When In4SbPAs2 (space group Pm) is calculated with PET-OMAD-S (machine-learned potential), the alloy formation enthalpy from the R3m parent compounds In<sub>2</sub>PAs and In<sub>2</sub>SbAs is 11.91 meV/atom.